formula & space group & system & measured & theory & total magnetic moment per atom [μB/atom] \\
\hline
Co3N & P6322, #182 & - & - & HSE06 & 1.5 \\
TiPt3S6Te2 & P3m1, #156 & - & - & HSE06+D3(BJ) & 0.0 \\
Mg5VO6 & C2/m, #12 & - & - & PBEsol+SOC & 0.2 \\
SrMn2P2 & Fmmm & - & - & TASK & 1.2 \\
YTiCu & P4/nmm & on the lattice of YScCu & - & HSE06 & 0.2 \\
Fe2Pt & Cmmm, #65 & in the unit cell of Fe2Co & - & r2SCAN & 2.0 \\
MnPdNi2 & C2/m, #12 & - & - & PBEsol & 1.2 \\
FePdCu2 & P4mm, #99 & -1% [100] uniaxial strain & - & MGGAC & 0.8 \\
CoNi & R-3m, #166 & - & Co0.5Ni0.5 (alloy, Fm-3m): saturation moment per atom = 1.14 μB & r2SCAN & 1.3 \\
Ag2CdVS2Te2 & Fmm2, #42 & - & - & PBEsol+SOC & 0.1 \\
RuRh2In & Fm-3m, #225 & - & - & PBEsol+SOC & 0.8 \\
HfFe5 & F-43m, #216 & +3.6% [110] uniaxial strain & - & LDA & 1.7 \\